First-principles data

NH₃ + SiF₂(OH)(OSiH₃) reaction yielding SiF₂(OH)(NH₂) + SiH₃(OH) in water, 1 M undissociated species in pure water, implicit solvent only by ωB97M-V/SMD//B3LYP-D4 (remark: checked against only a few measurements) -> Δ_rG(25 °C) 37.9 kJ mol⁻¹, ΔE_rxn (electronic) 44.1 kJ mol⁻¹
HF + GeCl(OH)₂(OGeH₃) reaction yielding GeH₃(OH) + GeFCl(OH)₂ in water, 1 M undissociated species in pure water, implicit solvent only by r2SCAN-D4/SMD//B3LYP-D4 (remark: checked against only a few measurements; the continuum hydrates HF too weakly) -> Δ_rG(25 °C) -21.9 kJ mol⁻¹
H₂O + SiH(SiH₃)(OSiH₃)₂ reaction yielding Si(OH)(SiH₃)(OSiH₃)₂ + H₂ in water, 1 M undissociated species in pure water, implicit solvent only by ωB97M-V/C-PCM//B3LYP-D4 (remark: checked against only a few measurements) -> Δ_rG(25 °C) -98.9 kJ mol⁻¹
HF + GeH(GeH₃)₃ reaction yielding GeHF(GeH₃)₂ + GeH₄ in water, 1 M undissociated species in pure water, implicit solvent only by LC-ωPBE-D3(BJ)/SMD//B3LYP-D4 (remark: checked against only a few measurements; the continuum hydrates HF too weakly) -> Δ_rG(25 °C) -12.0 kJ mol⁻¹
H₂O + SiF₂(OH)(OSiH₃) reaction yielding SiH₃(OH) + SiF₂(OH)₂ in water, 1 M undissociated species in pure water, implicit solvent only by DLPNO-CCSD(T)/CBS//B3LYP-D4 plus ωB97M-V/SMD solvation (remark: checked against only a few measurements) -> Δ_rG(25 °C) 3.9 kJ mol⁻¹
conversion of H₂O + Si(OH)₃(OIn(OH)₂(H₂O)) to Si(OH)₄ + In(OH)₃(H₂O) in water, 1 M undissociated species in pure water, implicit solvent only by DLPNO-CCSD(T)/CBS//B3LYP-D4 plus ωB97M-V/SMD solvation (remark: checked against only a few measurements) -> Δ_rG(25 °C) 13.0 kJ mol⁻¹
CH₃C(O)OOH + Si(OH)(SiH₃)₃ reaction yielding CH₃COOH + Si(OH)(SiH₃)₂(OSiH₃) in water, 1 M undissociated species in pure water, implicit solvent only by PBE0-D3(BJ)/SMD//B3LYP-D4 (remark: checked against only a few measurements) -> Δ_rG(25 °C) -490.3 kJ mol⁻¹
aqueous process that converts H₂O₂ + Ga(OH)₂(NHGa(OH)₂(H₂O))(H₂O) to Ga(OH)₂(OOH)(H₂O) + Ga(OH)₂(NH₂)(H₂O), 1 M undissociated species in pure water, implicit solvent only by LC-ωPBE-D3(BJ)/SMD//B3LYP-D4 (remark: checked against only a few measurements) -> Δ_rG(25 °C) 2.0 kJ mol⁻¹